First-principles data

cassiterite (tin(IV) oxide), Sn-site Mn, charge -1, spin 2, about C2h symmetry, nucleus: Sn with 6 O at 2.01 to 2.09 Å, 3.16 Å from the atom with the most spin, mean of 2 alike | HSE06 (remark: the isotropic part lacks core polarization) | isotropic component of the tin-119 hyperfine tensor: -47.6 MHz | anisotropic ¹¹⁹Sn hyperfine coupling constant b (A∥ = a + 2b): -1.51 MHz